Calculated properties

| Crystal | Space group | Case | Functional | Remark | Result |
|---|---|---|---|---|---|
| Ni₃IrZr₂Si₄ | P4̄m2, no. 115 | +1% biaxial strain in the (001) plane | r²SCAN | - | density of states within about 0.2 eV of the Fermi level 0.347 states/eV per atom |
| VBaSbO₆ | P312, no. 149 | - | WC | - | mean electron mass 0.95 electron masses |
| CoGeO3 | R32 | no spin | BEEF-vdW | doubtful: it includes the strain energy of another functional's geometry | energy relative to the ferromagnetic start 608.5 meV per Co atom |
| InSnSb | R3m | - | LAK | - | density of states within about 0.2 eV of the Fermi level 0.403 states/eV per atom |
| L12 GaFe₃ | - | +2% uniaxial strain along [110] | GGA-PBEsol | - | net moment 1.7 μB per atom |
| ordered Sn₀.₈Ge₀.₂S₀.₈Se₁.₂ | P3m1, no. 156 | - | r²SCAN | doubtful: the gap is so narrow that the bands may be inverted | hole mass (harmonic mean over directions) 0.550 m_e |
| Ga₂Pd₃Ni₃ | Pmmm, no. 47 | - | DFT-LDA | - | calculated band gap 0.0 eV |
| ZrV5C4 | P3m1 | on the lattice of ZrTi5C4 | r²SCAN | doubtful: a control may not isolate what it is meant to, or may not be quite as described | density of states within about 0.2 eV of the Fermi level 0.662 states/eV per atom |